Computed values

PBEsol gives chalcopyrite copper aluminum telluride a bulk modulus of 58 GPa.